Within r2SCAN+rVV10, cubic LaAlO$_3$(110) covered by orthorhombic SrRuO$_3$(100) (remark: this method failed a lab check: work of separation) is found to have a work of separation of 3.61 J/m^2.
orthorhombic CuSbS$_2$(001) covered by orthorhombic SnS(100) was studied in r2SCAN+rVV10, where its work of separation equals 0.415 J/m^2, its shortest distance across the interface equals 2.64 Å and its interface dipole equals -0.276 eV.
Within r2SCAN+rVV10, Cmc21 Cs2S3(010) on F-43m GaAs(100) is found to have a work of separation of 0.558 J/m^2, a shortest distance across the interface of 2.32 Å and an interface dipole of -2.40 eV.
Within r2SCAN+rVV10, Fm-3m Al(110) on Fm-3m K2PtCl6(110) (remark: this method failed a lab check: work of separation) is found to have a work of separation of 1.04 J/m^2.
tetragonal HfSiO$_4$(110) covered by cubic TiC(100) was studied in r2SCAN+rVV10 (remark: this method failed a lab check: work of separation), where its work of separation equals 0.908 J/m^2.
Within r2SCAN+rVV10, tetragonal SrZnF$_4$(001) covered by TiO$_2$(112) (I4$_1$/amd) is found to have a work of separation of 1.51 J/m^2, a shortest distance across the interface of 1.96 Å and an interface dipole of 0.477 eV.
Within r2SCAN+rVV10, rhombohedral Zn$_2$SiO$_4$(21-31) covered by hexagonal CdSe(0001)A, coincidence cell 3 is found to have a work of separation of 0.859 J/m^2, a shortest distance across the interface of 2.22 Å and an interface dipole of -0.604 eV.
monoclinic InTaO$_4$(110) covered by rhombohedral RbDyO$_2$(10-14) was studied in r2SCAN+rVV10, where its work of separation equals 1.27 J/m^2, its shortest distance across the interface equals 2.06 Å and its interface dipole equals -2.07 eV.